First-principles data

the intermediate in the aqueous cleavage of the Si-O bond of Si(OH)-O at a bridgehead of the cage Si(OSiH2O)3SiH (a cluster model of SiO2) by HF with H3O⁺ (3 further explicit waters, etchant at 1 mol/L, its parts already together, associative path; at this point: adduct) was studied in ωB97M-V/SMD//B3LYP-D4, where its Si-O Wiberg bond order (bond to the leaving group) equals 0.48, its intrinsic atomic orbital charge on the central Si equals 1.91 e, its intrinsic atomic orbital charge on the leaving O equals -0.99 e and its Si-F Wiberg bond order (new bond) equals 0.51.
Within ωB97M-V/SMD//B3LYP-D4, the first transition state in the aqueous cleavage of the Si-O bond of Si(OSiH3)2(OCH3)-OSiH3 (a cluster model of SiO2) by acid hydrolysis with H3O⁺ (3 further explicit waters, etchant at 1 mol/L, associative path; at this point: Si-O forms and 2 H transfers) is found to have a Si-O Wiberg bond order (bond to the leaving group) of 0.73, an intrinsic atomic orbital charge on the central Si of 1.88 e, an intrinsic atomic orbital charge on the leaving O of -1.01 e and a Si-O Wiberg bond order (forming bond) of 0.39.